Calculated properties

Compound, Case, Method, Remark, ¹⁷O quadrupolar coupling constant C_Q [MHz]
low-density non-crystalline InGaZnO4 (mass density 4.75 g/cm³), "O atom (bonded to 2 Ga and 1 Zn; 3.01 Å from the defect) at an O vacancy holding one H (charge +1; as H on metal; the missing O was bonded to 2 Ga and 1 Zn; nearest metals Ga at 1.7 Å, Ga at 1.9 Å, Zn at 2.3 Å, Ga at 3.6 Å and In at 3.8 Å)", HSE06 on r2SCAN geometries, such values missed their lab check; a learned potential made the glass, 4.60